Computed values

Crystal & Space group & Case & Method & Remark & Result & observed \\
\hline
(111) gold surface & - & thickness t = 16.5 Å & PBEsol & - & density of states within about 0.2 eV of the Fermi energy 0.301 states/eV per atom & - \\
(001) copper surface & - & thickness t = 8.9 Å & PBE & - & density of states within about 0.2 eV of the Fermi energy 0.283 states/eV per atom & - \\
(110) monoclinic ordered W₀.₈Mo₀.₂ surface & #12 & thickness t = 8.5 Å & r2SCAN & - & density of states within about 0.2 eV of the Fermi energy 0.710 states/eV per atom & - \\
(11-20) rhombohedral BaHfO₂ surface & #160 & thickness t = 3.7 Å & PBE & - & density of states within about 0.2 eV of the Fermi energy 0.673 states/eV per atom & - \\
(11-20) WC-type molybdenum monocarbide surface & - & thickness t = 4.3 Å & PBEsol & - & density of states within about 0.2 eV of the Fermi energy 0.712 states/eV per atom & - \\
Pt₃Au₂Cu & - & slab cut parallel to the (100) plane, approximately 9 Å thick, indexed in the unit cell of the ordered structure & revPBE & doubtful & density of states within about 0.2 eV of the Fermi energy 0.661 states/eV per atom & - \\
tetragonal TiVO₄ & #119 & - & PBEsol & - & density of states within about 0.2 eV of the Fermi energy 0.537 states/eV per atom; near-EF spin polarization 95.05 %; highest spin moment of any atom 0.939 μB & - \\
(11-20) trigonal IrPd₂NiSi₂ surface & #156 & thickness t = 4.0 Å & PBEsol & - & density of states within about 0.2 eV of the Fermi energy 0.737 states/eV per atom & - \\
monoclinic tungsten diphosphide & #12 & - & PBE & - & density of states within about 0.2 eV of the Fermi energy 0.296 states/eV per atom & - \\
(11-20) hexagonal BaTl₂ surface & #194 & thickness t = 10.5 Å & PBEsol & - & density of states within about 0.2 eV of the Fermi energy 0.778 states/eV per atom & - \\
monoclinic MoReSe₄ & #8 & 2D sheet, thickness of 2 layers & PBE & - & density of states within about 0.2 eV of the Fermi energy 0.423 states/eV per atom & - \\
(11-20) rhombohedral HfTa surface & #166 & thickness t = 9.1 Å & PBEsol & - & density of states within about 0.2 eV of the Fermi energy 1.310 states/eV per atom & - \\
MoAlB MAB phase & Cmcm & (001) surface, 9.3 Å film & r2SCAN+rVV10 & - & density of states within about 0.2 eV of the Fermi energy 0.403 states/eV per atom & - \\
hexagonal Nb₃VN₄ & #187 & - & PBEsol & - & density of states within about 0.2 eV of the Fermi energy 0.275 states/eV per atom & - \\
monoclinic TaWS₂Se₂ & #6 & 2D sheet, thickness of 2 layers & r2SCAN+rVV10 & - & density of states within about 0.2 eV of the Fermi energy 0.449 states/eV per atom & - \\
VSnSe4 & P2/m & - & rev-vdW-DF2 & - & density of states within about 0.2 eV of the Fermi energy 0.588 states/eV per atom; near-EF spin polarization 28.26 %; highest spin moment of any atom 0.701 μB & - \\
(010) monoclinic HfTi₂NbN₄ surface & #12 & thickness t = 4.6 Å & r2SCAN+SOC & - & density of states within about 0.2 eV of the Fermi energy 0.621 states/eV per atom & - \\
(100) D023 hafnium trialuminide surface & - & thickness t = 3.9 Å & PBE & - & density of states within about 0.2 eV of the Fermi energy 0.536 states/eV per atom & - \\
CuAl2-type iron digermanide & - & - & PBEsol & not the ground state & density of states within about 0.2 eV of the Fermi energy 0.497 states/eV per atom; near-EF spin polarization -26.14 %; highest spin moment of any atom 1.163 μB & ordered moment 1 μB (for Fe, 4.2 K, approximate) \\
orthorhombic VCrAs₂ & #26 & - & LDA & - & density of states within about 0.2 eV of the Fermi energy 0.777 states/eV per atom & - \\
AuGaS2 & R3m & sheet, 1 layer & revPBE+D3(BJ) & - & density of states within about 0.2 eV of the Fermi energy 0.190 states/eV per atom & - \\
orthorhombic IrNiGaBi & #31 & - & r2SCAN+rVV10 & - & density of states within about 0.2 eV of the Fermi energy 0.487 states/eV per atom & - \\
HfZr & - & (11-20) film, about 8 Å thick, with Ga for the outermost Hf & PBEsol & - & density of states within about 0.2 eV of the Fermi energy 1.362 states/eV per atom & - \\
(100) orthorhombic Ag₃Sn surface & #59 & thickness t = 7.2 Å & PBE & - & density of states within about 0.2 eV of the Fermi energy 0.296 states/eV per atom & - \\